First-principles data

Q: What does HISS give for the (11-20) face of AgCl3Mg (R-3, No. 148) (6.5 Å film)?
A: The E_vac − E_VBM is 8.54 eV.

Task: estimate the r²SCAN+D3(BJ) result for a 2D slab of ordered ZrS0.5SeTe0.5 (Cm, No. 8) (2 layers) (remark: doubtful).
Answer: E_vac − E_VBM 5.26 eV

Task: estimate the HSE result for the (0 0 1) face of AgCl3Na2 (Immm, No. 71) (11.7 Å film).
Answer: E_vac − E_VBM 6.11 eV

Task: estimate the TM result for a (100)-cut slab of Al2AsInP2 (about 8 Å thick (on the ordered crystal's own axes), with Sb for the outermost As).
Answer: E_vac − E_VBM 4.89 eV